Computed values

According to PBEsol, GaAlCs2C4O12 in P-1, no. 2 (uniaxial strain ∥ [100]: +2%) has a lowest photon energy hν with α ≥ 10 μm⁻¹ of 5.166 eV, a reflectance (589 nm) of 7.641 %, a real part of the complex refractive index at 589 nm of 1.764, an optical extinction coefficient at a wavelength of 589 nm of 0.000, a real part of the complex refractive index at 193 nm of 2.128 and an optical extinction coefficient at a wavelength of 193 nm of 0.544.